## TiTaNb14 (space group Cmmm)
DFT (r2SCAN) results
width of hyperbolic range: 0.00 eV
mean interband ε2 from 800 to 2500 nm: 25

## ErPdPb (space group P-62m)
DFT (r2SCAN) results
width of hyperbolic range: 0.13 eV
mean interband ε2 from 800 to 2500 nm: 30